Simulation summary

Task: estimate the r2SCAN ΔSCF result for an In atom (with a share of the trapped electrons; neighbours O at 2.20, 2.22, 2.23 and 2.48 Å; nearest metal Ga at 2.67 Å; 2.86 Å from the defect) at interstitial H (charge -1; as a hydroxyl; nearest metals In at 2.5 Å, In at 2.5 Å, Zn at 2.9 Å, In at 2.9 Å and Zn at 3.0 Å) in a-InGaZnO (In:Ga:Zn = 2:1:3) (remark: not checked against measurements; a learned potential made the glass; metals trap two of the electrons, and in HSE06 such forms are almost never as stable as charge +1; includes a lasting rearrangement of the glass; without the cell's charged background, about 0.2 eV higher per unit of positive charge).
Answer: In 3d chemical shift in binding energy, referenced to the average of all In sites in the defect-free film -0.04 eV

Task: estimate the PBEsol ΔSCF on r2SCAN+rVV10 geometries result for a C atom (in a molecule with no bond to the surface; bonded to 2 H and 2 C) of intact adsorbed EtCOOH on hydroxylated α-Al2O3(0001), with 15.3 bridging OH per nm² (coverage 0.73 per nm²) (remark: not checked against measurements).
Answer: core-level C 1s binding-energy shift (relative to C bonded to 2 H and 2 C in gaseous EtCOOH) -1.14 eV

Q: What does harmonic transition-state theory on RPBE//rev-vdW-DF2 give for the reaction Rh(CH2CHCHCH2)(Cp)* → Rh(CH2CHCHCH)(Cp)* + H* on Rh(111) precovered with 7.6 CO per nm² (1.57 nm² cell) (remark: an adsorbate's ring lies on the surface, and has nearly left its metal; only an estimate, as no saddle converged; may be too fast, as any rise to the separated fragments isn't counted; the reactant is unbound in this method, so this means little)?
A: The log₁₀ of the forward rate constant kf (s⁻¹) at 200 °C is 4.6, the log₁₀ of the forward rate constant kf (s⁻¹) at 300 °C is 6.1 and the log₁₀ of the forward rate constant kf (s⁻¹) at 400 °C is 7.2.

Q: What does harmonic transition-state theory on rev-vdW-DF2 give for CCH₂CHCCCHCHC(a) → CH₂CHCCCHCHC(a) + C(a) on the iridium (100) surface (remark: this method missed its lab check on barriers)?
A: The log₁₀ of the forward rate constant kf (s⁻¹) at 200 °C is -3.7, the log₁₀ of the forward rate constant kf (s⁻¹) at 300 °C is -0.8, the log₁₀ of the forward rate constant kf (s⁻¹) at 400 °C is 1.3 and the log10 of the site-normalized backward rate constant in s⁻¹ at unit coverages, 300 °C is -4.8.